NbZr2CN2 in I4mm by PET-OMAD-S (machine-learned potential) -> formation energy from the elements -1.42 eV/atom
TiVMoC2 in R3m by DFT-PBEsol -> formation energy from the elements -0.55 eV/atom